crystal & symmetry & case & method & remark & result \\
\hline
CoNiCuAl2 & P3m1 & (11-20) surface, 5.9 Å film & mBEEF & - & computed band gap 0.0 eV \\
LuAlO3 & Imma & Cd substituting for Al, 1 in 8 & r2SCAN+D3(BJ)-ATM & - & net spin moment of the cell 1 μB; largest spin moment on one atom 0.144 μB \\
Sc3Cu & Immm & - & r2SCAN & - & volume 21 Å³ per atom \\
Au2Zn13Cd3Se12Te6 & P1, no. 1 & pair in the close arrangement & HSE06 & doubtful: it includes the strain energy of another functional's geometry & interaction energy of the pair (negative for attraction) -1.034 eV \\
(11-20) Ni2Ru5 surface & R-3m, no. 166 & 4.0 Å thick & PBEsol & - & surface energy 3.0 J/m² \\
Mg2LaZn3 & P6/mmm & Cu substituting for Mg, 1 in 12 & r2SCAN & - & substitution energy -0.1 eV \\
(010) TiZrTe3 surface & P21/m, no. 11 & 7.6 Å thick & r2SCAN & - & electron affinity 4.6 eV \\
Ga6IrCa & P4/mmm, no. 123 & - & SCAN+rVV10 & doubtful: it includes the strain energy of another functional's geometry & formation energy -0.5 eV per atom \\